First-principles data

Q: What does HSE give for a Sc3Zr(0001) slab (P63/mmc) (7.6 Å thick)?
A: The electronic DOS in a window of about ±0.2 eV centered on the Fermi energy is 1.257 states/eV per atom.

Task: estimate the HSE12s result for the (100) surface of Sc4TiO4Se4 (C2/m) (6.6 Å film).
Answer: electronic DOS in a window of about ±0.2 eV centered on the Fermi energy 0.284 states/eV per atom

Task: estimate the GGA-PBEsol result for YRhAl4Ge2 (R-3m).
Answer: electronic DOS in a window of about ±0.2 eV centered on the Fermi energy 0.267 states/eV per atom, polycrystalline shear modulus in the Voigt-Reuss-Hill approximation 50.82 GPa, VRH-averaged elastic modulus E 129.2 GPa, C11 161.6 GPa, C12 71.49 GPa and C13 55.37 GPa

Task: estimate the r²SCAN result for a Cr2Pd2C(10-11) slab (R-3m) (7.2 Å thick) (remark: doubtful).
Answer: electronic DOS in a window of about ±0.2 eV centered on the Fermi energy 0.739 states/eV per atom, degree of spin polarisation around EF 15.61 % and highest spin moment of any atom 2.565 μB

Q: What does GGA-PBEsol give for a Ti2Pd2Sn(0001) slab (R-3m) (4.7 Å thick)?
A: The electronic DOS in a window of about ±0.2 eV centered on the Fermi energy is 0.974 states/eV per atom, the degree of spin polarisation around EF is 22.50 % and the highest spin moment of any atom is 0.458 μB.

Q: What does LDA give for Hf3Rh2CuGaAl2 (Amm2)?
A: The electronic DOS in a window of about ±0.2 eV centered on the Fermi energy is 0.272 states/eV per atom.

Q: What does MVS give for a MoNiSi(100) slab (Pnma) (8.9 Å thick)?
A: The electronic DOS in a window of about ±0.2 eV centered on the Fermi energy is 0.567 states/eV per atom.

Q: What does HSE give for an YIrPtSi2(100) slab (P4/nmm) (4.1 Å thick)?
A: The electronic DOS in a window of about ±0.2 eV centered on the Fermi energy is 0.622 states/eV per atom.

Task: estimate the GGA-PBEsol result for a Ca3InO(11-20) slab (P63/mmc) (13.7 Å thick).
Answer: electronic DOS in a window of about ±0.2 eV centered on the Fermi energy 0.688 states/eV per atom

Q: What does GGA-PBEsol give for FeHgO (C2/m)?
A: The electronic DOS in a window of about ±0.2 eV centered on the Fermi energy is 0.607 states/eV per atom, the degree of spin polarisation around EF is -40.49 % and the highest spin moment of any atom is 2.494 μB.

Task: estimate the HSE result for a (11-20)-oriented film of InAu2SbBi2 (about 9 Å thick, orientation given in the ordered crystal's axes, with silver in place of the outermost indium).
Answer: electronic DOS in a window of about ±0.2 eV centered on the Fermi energy 0.335 states/eV per atom

Q: What does GGA-PBEsol give for a La2Sb(001) slab (P4/nmm) (9.0 Å thick)?
A: The electronic DOS in a window of about ±0.2 eV centered on the Fermi energy is 1.621 states/eV per atom.

Task: estimate the r²SCAN result for a Pd8Cu(110) slab (I4/mmm) (11.5 Å thick).
Answer: electronic DOS in a window of about ±0.2 eV centered on the Fermi energy 1.506 states/eV per atom

Q: What does GGA-PBEsol give for the (101) surface of Ag2Cu (P4/nmm) (8.2 Å film)?
A: The electronic DOS in a window of about ±0.2 eV centered on the Fermi energy is 0.314 states/eV per atom.

Q: What does LDA give for a (10-10)-oriented film of Ba2TiMnSe6 (thickness ~12 Å, Te replacing the outermost Se atoms)?
A: The electronic DOS in a window of about ±0.2 eV centered on the Fermi energy is 0.376 states/eV per atom, the degree of spin polarisation around EF is 11.68 % and the highest spin moment of any atom is 2.530 μB.

Q: What does r²SCAN+SOC give for the (11-20) surface of Au2SnBi (P-6m2) (6.7 Å film)?
A: The electronic DOS in a window of about ±0.2 eV centered on the Fermi energy is 0.537 states/eV per atom.

Q: What does SOGGA give for a ScTeSe(010) slab (Cmcm) (14.5 Å thick)?
A: The electronic DOS in a window of about ±0.2 eV centered on the Fermi energy is 0.789 states/eV per atom.

Q: What does GGA-PBEsol give for a Pt4Cu3Al3(11-20) slab (P3m1) (4.2 Å thick) (remark: doubtful)?
A: The electronic DOS in a window of about ±0.2 eV centered on the Fermi energy is 0.408 states/eV per atom.

Q: What does GGA-PBEsol give for a Ti2V4W3(10-11) slab (P-3m1) (10.2 Å thick)?
A: The electronic DOS in a window of about ±0.2 eV centered on the Fermi energy is 1.315 states/eV per atom, the degree of spin polarisation around EF is -3.21 % and the highest spin moment of any atom is 1.235 μB.

Task: estimate the GGA-PBEsol result for a CaNi2(10-10) slab (P63/mmc) (13.0 Å thick).
Answer: electronic DOS in a window of about ±0.2 eV centered on the Fermi energy 1.113 states/eV per atom

Task: estimate the r²SCAN result for Ir3Ni (Pmmm).
Answer: electronic DOS in a window of about ±0.2 eV centered on the Fermi energy 1.079 states/eV per atom and average vF 3.561 10⁵ m/s

Task: estimate the r²SCAN+SOC result for TaNb2Mo3 (P4/mmm).
Answer: electronic DOS in a window of about ±0.2 eV centered on the Fermi energy 0.595 states/eV per atom

Task: estimate the r²SCAN result for a (110)-oriented film of RhZn (slab thickness of about 10 Å).
Answer: electronic DOS in a window of about ±0.2 eV centered on the Fermi energy 0.730 states/eV per atom

Task: estimate the r²SCAN result for the (100) surface of Ba2IrO3 (Immm) (7.7 Å film).
Answer: electronic DOS in a window of about ±0.2 eV centered on the Fermi energy 0.803 states/eV per atom